Simulation summary

1. non-crystalline SiO$_{2}$ with 4.1 surface OH groups per square nanometer, bis(tert-butylimido)bis(dimethylamido)molybdenum adsorbed on a full inhibitor layer of bis(dimethylamino)dimethylsilane (bound by SiMe2(NMe2)2 + H* → SiC4H12N* + C2H7N; 2.1 per nm²), 1.45 nm² surface unit cell, gas-phase pressure of 10 Pa: transition-state theory on ωB97M-V//r2SCAN+rVV10 (remark: not checked against measurements; one patch of a glass that a learned potential made; the slab has a lower form; with estimated vibrations) log10 of the equilibrium fractional coverage of the molecular (non-dissociated) precursor state at 250 °C, ignoring its reactions -8.1